Crystal & Symmetry & System & Functional & Remark & Result \\
\hline
Cs$_{2}$GaF$_{5}$ & P4/mmm, tetragonal & - & HSE & - & theoretical band gap 7.61 eV \\
Ni$_{4}$BeGe & P4/mmm, tetragonal & - & r²SCAN & - & formation energy from the elements -0.30 eV per atom \\
TlTaCl$_{6}$ & C2/c, monoclinic & - & rev-vdW-DF2 & - & formation energy from the elements -1.47 eV per atom \\
CuPdPtS3 & Imm2 & compare: mixture & RPBE against the same mixture & - & RPBE energy relative to the mixture of competing phases 7 meV/atom \\
Ce$_{2}$ReIr$_{3}$ & P6$_{3}$/mmc, hexagonal & - & GGA-PBE & - & magnetization M 0.00 Bohr magnetons per atom \\
HoPt$_{3}$ & Pm$\bar{3}$m, cubic & - & GGA-PBE & 4f moments left out & magnetization M 0.00 Bohr magnetons per atom \\
LiS4 & C2 & - & TASK & - & theoretical band gap 2.09 eV \\
LuIr$_{2}$ & R$\bar{3}$m, rhombohedral & - & GGA-PBE & - & magnetization M 0.00 Bohr magnetons per atom \\
LiInW$_{2}$O$_{8}$ & C2/c, monoclinic & - & r²SCANh & - & formation energy from the elements -2.26 eV per atom \\
TlAuCl$_{2}$ & I4/mcm, tetragonal & - & HSE06 under pressure (with r²SCAN's cells and pressures) & - & HSE06 bandgap deformation potential dE_g/dlnV 5.52 eV; HSE06 volume deformation potential of the minimum direct band gap 5.52 eV \\
CoMnF$_{4}$ & Cm, monoclinic & - & r²SCAN+U & - & theoretical lowest direct bandgap 3.37 eV \\
Cs$_{2}$AgGdCl$_{6}$ & Fm$\bar{3}$m, cubic & - & r²SCAN & - & ρ 3.95 g/cc; energy relative to the most stable decomposition products -16 meV/atom; cohesion energy 3.76 eV per atom \\
K$_{4}$BeP$_{2}$ & R$\bar{3}$m, rhombohedral & - & r²SCAN+rVV10 & - & magnetization M 0.00 Bohr magnetons per atom \\
CrMnP & P$\bar{6}$2m, hexagonal & - & r²SCAN & - & ρ 5.83 g/cc; energy relative to the most stable decomposition products -8 meV/atom; cohesion energy 3.85 eV per atom; D(E$_{F}$) 0.61 per eV per atom \\
AgAuP$_{3}$ & C2/m, monoclinic & - & HSE & - & theoretical band gap 0.68 eV \\
KIr$_{4}$B$_{4}$ & P4$_{2}$/n, tetragonal & - & GGA-PBE & - & magnetization M 0.00 Bohr magnetons per atom \\
Al(OH)3 & P1 & - & r²SCAN+rVV10 & - & magnetization M 0.00 Bohr magnetons per atom \\
BaH$_{2}$BO$_{3}$(OH) & P2$_{1}$, monoclinic & - & r²SCAN+rVV10 & - & bulk modulus K 62 GPa \\
Ce$_{2}$FeSb$_{4}$ & P$\bar{4}$m2, tetragonal & - & r²SCAN & - & magnetization M 0.00 Bohr magnetons per atom \\
La$_{3}$In & Pmmn, orthorhombic & - & r²SCAN & - & formation energy from the elements -0.37 eV per atom \\
Li$_{2}$BeTeBr$_{2}$ & P3m1, trigonal & - & HSE & - & theoretical band gap 3.07 eV \\
Ba$_{2}$CrO$_{4}$ & P2$_{1}$/m, monoclinic & - & GGA-PBE & - & ρ 4.99 g/cc; energy relative to the most stable decomposition products 51 meV/atom; cohesion energy 5.38 eV per atom \\
BaB$_{4}$O$_{7}$ & Pmn2$_{1}$, orthorhombic & - & r²SCAN & - & volume per atom 8.9 Å³ per atom \\
KVF$_{3}$ & Cmc2$_{1}$, orthorhombic & - & r²SCAN+U & - & theoretical band gap 2.83 eV \\